Computed values

Q: What does r²SCAN+D3(BJ) give for a Va_P⁰ center in F2O6P2Zr (P-3, No. 147) (33-atom cell) (remark: doubtful)?
A: The total spin magnetic moment of the cell is 5 Bohr magnetons.

Task: estimate the PET-OMat-S (machine-learned potential) result for a Ge_As center in AsHfPTi (P-3m1, No. 164) (1 in 8).
Answer: substitution energy E_sub 0.96 eV

Task: estimate the HLE17 result for the (0001) surface of Co2Si3 (P-3m1) (13.9 Å film).
Answer: magnetic moment 0.11 μB/atom

Task: estimate the DFT (r2SCAN) result for Co2Fe6Ni6PdPt (Fmm2, No. 42).
Answer: cell volume per atom 11.7 Å^3/atom

Q: What does DFT-PBEsol give for a Lu_La center in CoCuLaP2 (I-4m2, No. 119) (1 in 5)?
A: The DOS near E_F (about ±0.4 eV) is 0.513 states/eV per atom.

Task: estimate the DFT (LDA) result for Ca5Ir3O12 (P-62m, No. 189).
Answer: DOS near E_F (about ±0.4 eV) 0.542 states/eV per atom

Task: estimate the vdW-DF3-opt2 result for Hf3S4SeTe (Cm, No. 8).
Answer: cell volume per atom 24.0 Å^3/atom

Q: What does DFT-PBEsol give for BaO3Sb (C2/m, No. 12) (remark: doubtful)?
A: The CBM effective mass is 0.27 m_0.

Task: estimate the DFT-PBEsol result for the (001) surface of BaWO4 (P21/m) (21.8 Å film).
Answer: VBM depth below vacuum 6.52 eV

Q: What does DFT-PBEsol give for a (001)-oriented BaGa2Ni surface (Cmcm, No. 63) (14.1 Å film)?
A: The DOS near E_F (about ±0.2 eV) is 0.719 states/eV per atom.

Task: estimate the MACE-MPA-0 (machine-learned potential) result for a Ca_Rh⁰ center (site 4 of 4) in Ca3InRh8 (Cm, No. 8) (36-atom cell, from the pure elements).
Answer: formation energy 0.83 eV

Q: What does hybrid DFT (HSE06) give for SnHgS2 (P-3m1) (remark: doubtful: it relaxed to a cell whose proportions differ from the given one's by over 8%)?
A: The computed band gap E_g is 0.51 eV.

Q: What does DFT-PBEsol give for Ge substituting for C in Hf4SiC2 (P21/m) (1 in 8)?
A: The DOS near E_F (about ±0.4 eV) is 0.416 states/eV per atom.

Q: What does r²SCAN+SOC give for a Cu_Pd⁰ center in Cu6PdPt (P4/mmm, No. 123) (32-atom cell, from the pure elements) (remark: doubtful: it includes the strain energy of another functional's geometry)?
A: The formation energy is 0.38 eV.

Task: estimate the DFT (r2SCAN) result for a (311)-oriented Ra2Si surface (Fm-3m, No. 225) (9.7 Å film).
Answer: DOS near E_F (about ±0.2 eV) 0.879 states/eV per atom

Task: estimate the DFT (r2SCAN) result for Cd4HgS2Te3 (Cm, No. 8).
Answer: cell volume per atom 31.1 Å^3/atom